CaLa2GeCl4 (R-3m, no. 166) by r2SCAN+rVV10 => volume 27.2 Å³ per atom
TlScS2 (P6_3/mmc, no. 194) by r2SCAN+rVV10 => computed least direct gap 1.94 eV
NiFeOF3 (Amm2, no. 38) by r2SCAN+U => energy of formation -2.19 eV per atom
Hf2CN (R-3m, no. 166) by r²SCAN => volume 12.1 Å³ per atom
MgHfBi (P4/nmm) by r²SCAN => energy of formation -0.31 eV per atom
Cd2OF2 (P-4m2, no. 115) by r2SCAN+D4 => volume 14.4 Å³ per atom
CsNi2P2 (I4/mmm, no. 139) by r²SCAN => volume 21.0 Å³ per atom
NbMo2Si6 (Fmmm, no. 69), wavelength: 2480, thickness: 10 by r2SCAN+rVV10, from the optical spectrum => plasma energy of the free electrons 3.41 eV
Li2Ge2VB3O12 (I-4) by r²SCAN => energy of formation -2.32 eV per atom
CaThN2 (I4_1/amd, no. 141) by HSE => computed band gap 1.88 eV
tin monosulfide (R3m, no. 160) by HSE => computed least direct gap 0.28 eV [experiment: SnS (orthorhombic, Pnma): smallest direct gap = 1.3 eV (approximate)]
Sr2LaNi (P-3m1, no. 164) by r²SCAN => density 3.85 g/cm³, cohesive energy 3.17 eV/atom, states at Fermi level 0.73 per eV per atom